## orthorhombic ZnSnO3 (Pnc2)
DFT-HSE06 results
calculated band gap: 2.7 eV
lab value: ZnSnO3 (phase not stated): band gap 3.5 eV (1e+20 carriers per cm³)

## tetragonal ScAgTe2 (P-421m), (001) surface plane, 18.2 Å thick
DFT-r2SCAN results
calculated band gap: 0.9 eV